Calculated properties

With G0W0@r²SCAN, we obtain for F24IIn4KP4 (I4) (gap: G0W0) a theoretical G0W0 direct quasiparticle gap of 6.71 eV.